Mo4S7Se (P3m1), at 1 GPa / PBE+D3(BJ) / mean electron mass: 0.61 m_e
Na3H6TaO7 (R3), under biaxial strain of +0.8% in the (0001) plane / PBEsol / mean electron mass: 0.53 m_e
Sr2HfTiO6 (strontium hafnium titanium oxide) (P4/mmm), at a pressure of 6 GPa / r2SCAN (remark: doubtful) / mean electron mass: 0.69 m_e
Cs2FBr (P4/mmm) / revPBE / mean electron mass: 0.40 m_e
SnWO5 (tin tungsten oxide) (Pm), uniaxial [001] strain of -1.2% / PBE (remark: doubtful) / mean electron mass: 0.55 m_e
ordered Mg0.25Zn0.75O (Cc), under biaxial strain of -3% in the (001) plane / PBEsol / mean electron mass: 0.21 m_e
TiSi3O8 (C2), at a pressure of 9 GPa / PBE (remark: doubtful) / mean electron mass: 5.16 m_e
BN (P-6m2), under biaxial strain of +3% in the (0001) plane / LDA (VWN) (remark: doubtful: the k-points may have missed a band edge, or a crossing of bands) / mean electron mass: 0.82 m_e